Computed values

DFT (PBEsol) predicts that the band of the Si-N stretch of N bonded to two C and Si (mixed with the N-C stretch of CH3 bonded to N; N-C stretch of CH2 bonded to C and N; one mode per cell) at the reacting site after the step Si-H* + Hf(NEtMe)4 → Si-NEtMe* + HfH(NEtMe)3 on 2×1-reconstructed (100) face of silicon with one hydrogen atom chemisorbed on every dimer atom (1.2 nm² cell) (remark: not checked against measurements; the product may have lower forms) has an infrared intensity (per cell, field normal to the surface) of 6.8 km/mol.

DD-r2SCAN predicts that a substitutional silver dopant in carbon [Fd$\bar{3}$m, No. 227] (net spin 1 μB at charge +2 and 2 μB at charge +1) (remark: the spin is unsure) has a mass-weighted displacement ΔQ between the charge states (+2/+1) of 1.20 amu^½ Å and a largest displacement of an atom between the charge states (+2/+1) of 0.10 Å.

rev-vdW-DF2//r2SCAN+rVV10 gives the etch step ClF3(g) → ClF (on 1 Si) + 2 F (each on 1 Si) (ClF3 breaking its Cl-F bond) on uncovered (0001) surface of beta-phase Si$_{3}$N$_{4}$ (1.50 nm² cell) (remark: not checked against measurements; the surface is metastable, as it has a lower form) a reaction energy (from the separated reactants to the product) of -7.84 eV.

RPBE//rev-vdW-DF2 gives the dissociation of adsorbed Al(CH$_{3}$)$_{3}$ into adsorbed Al(CH$_{3}$)$_{2}$ and CH$_{3}$ on the Al-terminated Al$_{3}$Ti(110) surface precovered with 17.1 aluminum atoms per nm² (1.4 nm² cell) (remark: the surface itself rearranges; the reactant is unbound in this method, so this means little) an activation barrier from the adsorbed reactant of 0.15 eV.

DD-RSH-CAM gives substitutional carbon on the fluorine site in α-calcium fluoride (remark: the host's gap may be too wide) a transition level above valence band (+3/+2) of 6.52 eV, a transition level below conduction band (+3/+2) of 6.83 eV, a transition level above valence band (+2/+1) of 6.91 eV, a transition level below conduction band (+2/+1) of 6.44 eV, a transition level above valence band (-1/-2) of 11.40 eV and a transition level below conduction band (-1/-2) of 1.94 eV.

RPBE//rev-vdW-DF2 gives the reaction Ni(acac)2* + H* → Ni(acac)* + Hacac* on Al/Ni-terminated NiAl(110) precovered with 11.0 H per nm² (1.64 nm² cell, Hacac: acetylacetone (enol), acac: acetylacetonate) (remark: a lower path, on which other bonds change too, may exist; only an estimate, as no saddle converged) an activation barrier from the separately adsorbed reactants of 1.01 eV.

r2SCAN ΔSCF on r2SCAN+rVV10 geometries gives a C atom (bonded to 2 H, O and C) of intact adsorbed BuOH on hydroxylated anatase TiO$_{2}$(001) at a terminal OH coverage of 4.7 nm⁻² (coverage 0.78 per nm²) (remark: not checked against measurements; the real surface's full reconstruction is left out) a core-level C 1s binding-energy shift (relative to C bonded to 2 H, O and C in gaseous BuOH) of 0.00 eV, an initial-state part of the C 1s shift (relative to C bonded to 2 H, O and C in gaseous BuOH) of 1.24 eV and a final-state (screening) part of the C 1s shift (relative to C bonded to 2 H, O and C in gaseous BuOH) of -1.24 eV.

r2SCAN+rVV10 predicts that a free-standing (010) slab of polar orthorhombic (Pca21) ZrO$_{2}$ with 6 cation layers (polar axis c, 2×1 cell, bare, doped with 1 Si for Zr per 54 Å² cell, dopants in the outermost cation layer) (remark: this method missed its lab check) has a segregation energy from the film's middle (negative if favorable) of -0.907 eV per Si.

optB88-vdW on rev-vdW-DF2 geometries gives an ordered monolayer of the carboxylic acid C13H10O2 (R-COOH → RCOO* + ½ H2, R = biphenyl-4-yl) on bare Ni(111) substrate (3.21 molecules per nm², 1 per cell) (remark: not checked against measurements; noisy by about 0.05 eV) a work function of the uncoated surface of 5.39 eV.

r2SCAN with half a core hole predicts that an O atom (neighbours Ga at 1.83 Å (which has 4 O), Ga at 1.84 Å (5 O), Zn at 2.03 Å (5 O)) in amorphous Ga-Zn mixed oxide with a molar Ga-to-Zn ratio of 5:1 (defect-free, quenched sample 4, rearranged to a lower form, 1 eV broadening, energy scale calibrated to ZnO's measured peak) (remark: such values missed their lab check; a learned potential made the glass) has an onset of the O K-edge absorption (where the cross-section reaches 0.25 Mb) of 532.81 eV, a centroid of the O K-edge absorption (over 528 to 548 eV) of 539.12 eV, a peak energy of the O K-edge absorption (1st of 3 peaks) of 534.6 eV, a peak energy of the O K-edge absorption (2nd of 3 peaks) of 536.7 eV and a peak energy of the O K-edge absorption (3rd of 3 peaks) of 540.2 eV.

r2SCAN+rVV10//rev-vdW-DF2 gives the elementary step MoF$_{5}$* → MoF$_{4}$* + F* on Al-covered Mo(110) with 14.3 preadsorbed Al atoms per nm² (1.12 nm² cell) (remark: the same calculation in rev-vdW-DF2 missed its lab check on clean surfaces' barriers; an adsorbed state may be short-lived; it may split as it lands) an activation barrier from the adsorbed reactant of 0.05 eV.

DFT (r2SCAN) gives a Si dangling bond (backed by two Si and one Ge, a model of the Pb1 centre) with added H near the interface of SiO2 on Si0.5Ge0.5(001) strained to Si (1.0 Å into the Si0.5Ge0.5 from interface 1) (remark: one site in one model; a lower structure may be missing; the same calculation in HSE06 missed its lab check) a passivation reaction energy (negative if exothermic) exchanging atoms with H2 molecules (Fermi level at mid-gap of Si0.5Ge0.5) of -0.99 eV.

HSE06 on r2SCAN+rVV10 geometries predicts that α-PbO2-type TiO2 with 1 V for Ti and 1 N for O in 16 formula units (lowest arrangement found, stress-free, space group P1) (remark: not checked against measurements; the α-PbO2-type cell's phonons weren't tested) has a calculated band gap of 3.6 eV.

rev-vdW-DF2//r2SCAN+rVV10 predicts that tetragonal SrTiO$_{3}$(001) with a SrO top layer, initially bare, after 5.0 HF per nm² are adsorbed (1.21 nm² cell) (remark: a rebuilt layer, which a real surface needn't reach) has a shift of the vacuum level from the unmodified surface (against the potential deep in the slab) of 2.44 eV.

transition-state theory on HSE06-D3(BJ)//r2SCAN+rVV10 with a ωB97M-V cluster correction predicts that the reaction O-Ti(OEt)3* + H2O → O-Ti(OH)(OEt)2* + EtOH (co-reactant's ligand exchange; following O-H* + Ti(OEt)4 → O-Ti(OEt)3* + EtOH; the grafted Ti is bonded to one O of the surface) on α-cristobalite SiO$_{2}$(101) at a hydroxyl coverage of 4.9 nm⁻² (one OH per silanol Si) (1.63 nm² cell) (remark: r2SCAN+rVV10 missed its lab check on barriers; the products lie above the transition state) has a log10 of the rate of crossing the barrier in s⁻¹ (from the gas at 1 Torr, per free site, 100 °C) of 4.8, a log10 of the rate of crossing the barrier in s⁻¹ (from the gas at 1 Torr, per free site, 200 °C) of 4.1, a log10 of the rate of crossing the barrier in s⁻¹ (from the gas at 1 Torr, per free site, 300 °C) of 3.6, a log10 of the rate of crossing the barrier in s⁻¹ (from the gas at 1 Torr, per free site, 400 °C) of 3.3, a log10 of the rate constant of crossing the barrier in s⁻¹ (from the adsorbed state, 100 °C) of 7.9 and a log10 of the rate constant of crossing the barrier in s⁻¹ (from the adsorbed state, 200 °C) of 8.9.

r2SCAN on HSE06 geometries gives Al on Si's site next to B on Si's site in 3C-SiC [F-43m] (3C polytype, charge -1, spin 1/2, about Cs symmetry) a net spin on all the Al atoms of 0.06 electrons, a net spin on all the B atoms of 0.00 electrons, a net spin on all the C atoms of 0.91 electrons and a net spin on all the Si atoms of 0.03 electrons.